Simulation summary

r²SCAN gives the Σ9 (221)[1-10] symmetric tilt grain boundary in CsCl-type NiAl (pulled along its normal at 0 K with the lateral lattice held, 56-site bicrystal 4.0 Å across at its narrowest with boundaries 14 Å apart, 450 eV cutoff) (remark: a lower structure of the boundary may exist) a mean lateral stress (at the highest normal stress, tension positive) of 14.4 GPa and a shear stress on the boundary plane (at the highest normal stress) of 0.0 GPa. RPBE//rev-vdW-DF2 gives O2 on Ru(0001) at an initial Cp coverage of 1.9 nm⁻² (1.59 nm² cell) (remark: the same calculation in rev-vdW-DF2 missed its lab check on clean surfaces; an adsorbed state may be short-lived) a chemisorption or physisorption energy (negative if bound) of -1.56 eV. r2SCAN-D4//ωB97X-D3(BJ) gives the gas-phase dissociative ionization e⁻ + AlCl2(dmp) → AlCl(dmp) + Cl⁺ + 2 e⁻ (dmp: 3-dimethylaminopropyl) (remark: not checked against measurements) a thermochemical threshold at 0 K of 18.35 eV. PBEsol on HSE06 geometries predicts that a Cu dopant on a Hf site (Cu_Hf) in m-HfO2 (charge 0, spin 1/2, about C1 symmetry, nucleus: O with 2 Hf at 2.06 to 2.09 Å and 1 O at 2.35 Å, with the most spin) (remark: a lower, rearranged state exists) has a ¹⁷O Fermi contact term of -24.5 MHz, a ¹⁷O dipolar hyperfine coupling T (A∥ = a_iso + 2T) of -93.0 MHz, a ¹⁷O quadrupole coupling constant of -9.59 MHz and a spin density integrated over the atom's Voronoi cell of 0.614 electrons. harmonic transition-state theory on RPBE//rev-vdW-DF2 predicts that the dissociation of adsorbed Al(CH3CH(CH2)CH3)(CH3) into adsorbed Al(CH3CH(CH2)CH3) and CH3 on Al-terminated Al3Ta(110) (remark: no saddle, as the path falls straight to the products) has a log10 k_fwd (s⁻¹) at 200 °C of 11.0, a log10 k_fwd (s⁻¹) at 300 °C of 11.3, a log10 k_fwd (s⁻¹) at 400 °C of 11.5 and a log10(k_rev/s⁻¹) at 300 °C, per site at unit coverages of 10.9. r²SCAN predicts that a Si dangling bond with two Ge back bonds and one O back bond near the interface between a HfO2/SiO2 stack and Si0.75Ge0.25(001) strained to the Si lattice constant (0.4 Å into the Si0.75Ge0.25 from interface 4, the lower (001) face of Si0.75Ge0.25 against SiO2, total charge 0, reaction: Si-H + H2O → Si-OH + H2) (remark: one path at one site in one model; the products have a lower arrangement; only H's modes are counted; not checked against measurements) has a ΔE_ZPE‡ (forward, H) of -0.148 eV, a ΔZPE of the forward barrier for D of -0.105 eV, a ZPE(transition state) − ZPE(final state) for hydrogen of -0.026 eV, a ΔZPE of the reverse barrier with deuterium of -0.018 eV, a zero-point energy correction to the reaction energy, with hydrogen of -0.123 eV and a ZPE correction to ΔE_rxn with D in place of H of -0.087 eV. r²SCAN gives TiSi2 (Fddd, orthorhombic) (C54 structure, axes b < a < c, in shear on (001) along [100], other stresses relaxed) a minimum eigenvalue of the acoustic tensor at 21% shear strain of 37.2 GPa. rev-vdW-DF2 predicts that dissociation of adsorbed SiCl3 into SiCl2* and Cl* on Si-terminated Mo3Si(110) (remark: this method missed its lab check) has an activation barrier relative to the adsorbed reactant of 0.33 eV.